Calculated properties

HSE06+D3(BJ) predicts that W replacing Hf near the interface of amorphous HfO2 on a single WSe2 layer (distance to interface 1 = 1.8 Å, in a-HfO2, O coordination number 5) (remark: one site in one model; shallow levels aren't counted; includes a wider rearrangement of the stack) has a most stable charge state for EF at the valence band maximum of monolayer WSe2 of 2 e and a q_stable (EF = E_CBM of monolayer WSe2) of 0.00 e.